Simulation summary

Q: What does an optimally tuned hybrid (PBE-based, with a spin-orbit correction) give for BeIF (No. 14)?
A: The calculated E_g^dir − E_g (optimally tuned hybrid) is 0.00 eV.